rutile-phase GeO2 (space group P42/mnm) with 4.17% of the Ge atoms replaced by W (1.5×10²¹ cm⁻³), periodic array of neutral dopants, at the undoped r2SCAN lattice, site symmetry mmm, no spin-orbit coupling | LAK on r2SCAN geometries (remark: not checked against measurements; another form is close in energy, and other methods may prefer it) | shift of the valence band edge on doping (aligned at the host's cores): -0.021 eV | spectral weight kept by the valence band edge: 99 % | share of the valence band edge on W: 0.1 % | spin splitting of the valence band edge (minority minus majority): 0.011 eV | shift of the conduction band edge on doping (aligned at the host's cores): 0.180 eV | spectral weight kept by the conduction band edge: 95 %